Calculated properties

With HSE, we obtain for B1 YN (+1.5% [001] uniaxial strain) a density ρ of 5.825 g/cc, a mean nearest-neighbour distance of 2.433 Å, a shortest N–X distance (X in the first shell) of 2.433 Å, a d_max from N to its first coordination shell of 2.477 Å and a mean strain normal to the load axis of -0.308 %. Experimentally, unstrained YN (Fm-3m) has a density of 5.89 g/cm³ (X-ray density).
With HSE, we obtain for Zn2HgCdS4 (Ama2, No. 40) a density ρ of 5.229 g/cc, a mean nearest-neighbour distance of 2.396 Å, a lattice parameter a of 8.017 Å, a unit-cell parameter b of 8.043 Å and a c of 11.27 Å.
With GGA-PBEsol, we obtain for Cd3Hg3SSe5 (P3m1) a density ρ of 6.737 g/cc, a mean nearest-neighbour distance of 2.619 Å, a lattice parameter a of 4.297 Å, a c of 21.05 Å and an average distance from the Hg site to its 4 nearest neighbors of 2.637 Å.
Calculations on PtSe2 (P21/c) with r2SCAN+rVV10 yield a density ρ of 8.690 g/cc, a mean nearest-neighbour distance of 2.427 Å, a lattice parameter a of 4.199 Å, a unit-cell parameter b of 5.678 Å, a c of 5.861 Å and a conventional unit-cell parameter β of 105.1 deg. Measurements on PtSe2 (P-3m1) find a density of 9.53 g/cm³.
With r²SCAN, we obtain for Cu6Pt5Ni3Co2 (P1, No. 1) (ordering with P1 symmetry, 47% of pairs unlike) a density ρ of 13.54 g/cc, a mean nearest-neighbour distance of 2.522 Å, a lattice parameter a of 4.553 Å, a unit-cell parameter b of 5.326 Å and a c of 9.204 Å.
With GGA-PBEsol, we obtain for VPb2O4 (I4/mmm, No. 139) a density ρ of 9.436 g/cc, a mean nearest-neighbour distance of 2.109 Å, a lattice parameter a of 3.788 Å, a c of 12.98 Å and an average distance from the Pb site to its 9 nearest neighbors of 2.682 Å.
With r²SCAN, we obtain for BiSc3SeO5 (P2_1/m, No. 11) a density ρ of 5.665 g/cc, a mean nearest-neighbour distance of 2.125 Å, a lattice parameter a of 9.120 Å, a unit-cell parameter b of 3.541 Å, a c of 9.967 Å and a conventional unit-cell parameter β of 113.7 deg.
With r²SCAN, we obtain for SnCdAs2 (Cm, No. 8) a density ρ of 5.514 g/cc, a mean nearest-neighbour distance of 2.607 Å, a lattice parameter a of 7.520 Å, a unit-cell parameter b of 4.346 Å, a c of 7.455 Å and a conventional unit-cell parameter β of 109.6 deg. Experiment gives SnCdAs2 (chalcopyrite, I-42d) a density of 5.72 g/cm³.
With r²SCAN, we obtain for rock-salt SnTe (Fm-3m, No. 225) a density ρ of 6.330 g/cc, a mean nearest-neighbour distance of 3.185 Å, a lattice parameter a of 6.370 Å and a shortest Sn–X distance (X any atom) of 3.185 Å. As measured, it has a density of 6.451 g/cm³ (cubic, single crystal, 250 K) and a = 6.28 Å (cubic).
Calculations on ZrMnLi2Se4 (P2/m, No. 10) ((010)-layered antiferromagnetic order) with r²SCAN yield a density ρ of 4.836 g/cc and a mean nearest-neighbour distance of 2.703 Å.
With HSE, we obtain for PdRuHf2As2 (I-42d, No. 122) a density ρ of 10.74 g/cc, a mean nearest-neighbour distance of 2.599 Å, a lattice parameter a of 6.057 Å, a c of 12.04 Å and an average distance from the As site to its 10 nearest neighbors of 2.860 Å.
Calculations on Al5NiMn4 (P4/mmm, No. 123) with GGA-PBEsol yield a density ρ of 5.489 g/cc, a mean nearest-neighbour distance of 2.542 Å, a lattice parameter a of 2.751 Å, a c of 16.52 Å and an average distance from the Ni site to its 12 nearest neighbors of 2.569 Å.
Calculations on GaSc3N4 (C2/m) with r²SCAN yield a density ρ of 4.914 g/cc, a mean nearest-neighbour distance of 2.198 Å, a lattice parameter a of 10.38 Å, a unit-cell parameter b of 3.143 Å, a c of 5.470 Å and a conventional unit-cell parameter β of 99.11 deg.
With r2SCAN+rVV10, we obtain for PbSe (I4/mmm, No. 139) a density ρ of 8.179 g/cc, a mean nearest-neighbour distance of 3.071 Å, a lattice parameter a of 4.343 Å, a c of 6.161 Å and an average distance from the Se site to its 3 nearest neighbors of 3.071 Å. Experimentally, PbSe (rock salt, Fm-3m) has a density of 8.26 g/cm³.
With HSE, we obtain for NiLa2S4 (Fmmm, No. 69) a density ρ of 5.096 g/cc, a mean nearest-neighbour distance of 2.519 Å, a lattice parameter a of 6.392 Å, a unit-cell parameter b of 6.397 Å, a c of 14.81 Å and an average distance from the S site to its 2 nearest neighbors of 2.487 Å.
Calculations on Sc2Hf5N3 (R-3m, No. 166) with r²SCAN yield a density ρ of 10.44 g/cc, a mean nearest-neighbour distance of 2.440 Å, a lattice parameter a of 3.209 Å, a c of 54.82 Å and an average distance from the Sc site to its 12 nearest neighbors of 3.209 Å.
Calculations on HfNbCGe (P-3m1) with r²SCAN yield a density ρ of 9.825 g/cc, a mean nearest-neighbour distance of 2.367 Å, a lattice parameter a of 3.268 Å, a c of 13.01 Å and an average distance from the Ge site to its 12 nearest neighbors of 3.026 Å.
Calculations on MnMoNb6 (Pmmm, No. 47) with r²SCAN yield a density ρ of 8.794 g/cc and a mean nearest-neighbour distance of 2.757 Å.
With r²SCAN, we obtain for Ta6ZrRu (I4/mmm) a density ρ of 14.95 g/cc, a mean nearest-neighbour distance of 2.834 Å, a lattice parameter a of 4.659 Å, a c of 13.08 Å and an average distance from the Zr site to its 8 nearest neighbors of 2.835 Å.
Calculations on Pb6Ba (Cmcm, No. 63) with r²SCAN yield a density ρ of 8.781 g/cc, a mean nearest-neighbour distance of 3.209 Å, a lattice parameter a of 5.157 Å, a unit-cell parameter b of 16.65 Å, a c of 12.16 Å and an average distance from the Pb site to its 4 nearest neighbors of 3.205 Å.
With r²SCAN, we obtain for CoAu7Si2 (I4/mmm) a density ρ of 14.35 g/cc, a mean nearest-neighbour distance of 2.626 Å, a lattice parameter a of 4.181 Å, a c of 19.78 Å and a mean first-shell distance ⟨R⟩ for the Au site of 2.788 Å.
Calculations on Sr2NCl (Fd-3m, No. 227) with HSE yield a density ρ of 4.075 g/cc, a mean nearest-neighbour distance of 2.753 Å, a lattice parameter a of 11.36 Å and an average distance from the Cl site to its 6 nearest neighbors of 3.056 Å.
With GGA-PBEsol, we obtain for L21 Fe2MnSi (biaxial ε∥ = -1%, (001) plane) a density ρ of 7.704 g/cc, a mean nearest-neighbour distance of 2.389 Å, a shortest Mn–X distance (X in the first shell) of 2.389 Å, a d_max from Mn to its first coordination shell of 2.389 Å and an ε⊥ (normal to the (001) plane) of 1.758 %.
With r²SCAN, we obtain for NiCoPdSi6 (Imm2, No. 44) a density ρ of 5.306 g/cc, a mean nearest-neighbour distance of 2.327 Å, a lattice parameter a of 3.830 Å, a unit-cell parameter b of 5.577 Å, a c of 11.50 Å and an average distance from the Pd site to its 8 nearest neighbors of 2.461 Å.